Simulation summary

r2SCAN gives Au3InGaSn (space group P21/m) a DOS(EF) of 0.30 per eV per atom. r2SCAN gives intermetallic BaPtSn2 (space group Cmcm, orthorhombic) a DOS(EF) of 0.37 per eV per atom. r2SCAN gives ordered Hf0.5Ti1.5Rh (space group P4mm, tetragonal) a DOS(EF) of 0.46 per eV per atom. r2SCAN predicts that intermetallic Mg3Rh4Sn (space group R-3m, rhombohedral) has a DOS(EF) of 0.32 per eV per atom. r2SCAN+U predicts that CoIn2TeO8 (space group Cmmm, orthorhombic) has a DOS(EF) of 0.20 per eV per atom. r2SCAN gives intermetallic MgIn3Ga3 (space group R-3, rhombohedral) a DOS(EF) of 0.38 per eV per atom. r2SCAN predicts that CuMnS2 (space group P-4m2) has a DOS(EF) of 0.42 per eV per atom. r2SCAN+rVV10 predicts that the iron vanadium telluride FeVTe3 (space group P2_1/m, monoclinic) has a DOS(EF) of 0.18 per eV per atom.